Computed values

r2SCAN run on B3 AlAs, (C_As–Te_As) defect complex, charge 0, atom: Te with 4 Al at 2.67 to 2.77 Å, part of the defect finished: ground-state Bader charge of Te = -1.41 e
r2SCAN run on zinc blende CdTe (#216), Cd_Te center, charge +2, atom: Te with 4 Cd at 2.77 to 2.88 Å, 4.7 Å from the defect finished: ground-state Bader charge of Te = -0.58 e, Te Bader charge variation ΔQ with respect to the perfect lattice = 0.02 e
r2SCAN run on zinc blende GaP, (N_P–Te_P) defect complex, charge +1, atom: Te with 4 Ga at 2.63 to 2.67 Å, part of the defect finished: ground-state Bader charge of Te = -0.49 e